Computed values

| Crystal | Case | Method | Remark | Result |
|---|---|---|---|---|
| antipolar orthorhombic (Pbca) ZrO2 with Gd on 3.12% of the cation sites and F on 1.56% of the anion sites | stress-free, one quasi-random Zr31GdO63F cell | r²SCAN+rVV10 | not checked against measurements; 4f levels left out | calculated band gap (counting any defect levels) 4.34 eV |
| Si3Ge (space group P-4m2) in which Sb replaces 2.08% of the Si atoms (7.5×10²⁰ cm⁻³) | ordered alloy, periodic array of neutral dopants, site beside 2 Si and 2 Ge, at the undoped r2SCAN lattice, site symmetry mm2, no spin-orbit coupling | TASK on r²SCAN geometries | not checked against measurements; another form is close in energy, and other methods may prefer it; the sampled k-points may miss some valleys | Fermi level above the conduction band edge (undoped host with as many electrons in jellium) 0.466 eV |